First-principles data

Crystal & Space group & Method & Result \\
\hline
SnGa3CN3 & Pm & r²SCAN & density 6.299 g/cm³; mean distance to the nearest neighbour 1.987 Å; lattice constant a 5.350 Å; lattice constant b 3.307 Å; lattice constant c 5.690 Å; β of the conventional cell 90.28 ° \\
SnZrYC & P-3m1 & r²SCAN & density 6.424 g/cm³; mean distance to the nearest neighbour 2.576 Å; lattice constant a 3.497 Å; lattice constant c 15.17 Å; mean distance from the Y site to its 3 nearest neighbours 2.432 Å \\
VAlSr2O6 & Fm-3m & HSE06 & density 5.330 g/cm³; mean distance to the nearest neighbour 2.038 Å; lattice constant a 7.578 Å; mean distance from the V site to its 6 nearest neighbours 1.871 Å \\
Pd2YCa & P4/mmm & r²SCAN & density 6.540 g/cm³; mean distance to the nearest neighbour 3.003 Å; lattice constant a 3.512 Å; lattice constant c 7.037 Å; mean distance from the Pd site to its 14 nearest neighbours 3.247 Å \\